Simulation summary

Crystal	Space group	Case	Theory	Formation energy (E_F = E_g/2) [eV]
ZnSb2O4	P42/mbc	Sb on Zn's site, in the growth that favours it most	r2SCAN with HSE06 band edges	1.00
orthorhombic LiZn(CO3)(OH)	Pmn21	substitutional F impurity at the O site, under growth conditions most conducive to the defect, on the 2a site at (0, 0.53, 0.94)	r2SCAN with HSE06 band edges	1.56
cubic Ga4As3P	P-43m	substitutional Nd impurity at the Ga site, Δμ at the growth limit of lowest defect ΔH_f	r2SCAN with HSE06 band edges	2.85
orthorhombic Cd4Te3S	Pmm2	S self-interstitial, Δμ at the growth limit of lowest defect ΔH_f	r2SCAN+rVV10 with HSE06 band edges	1.42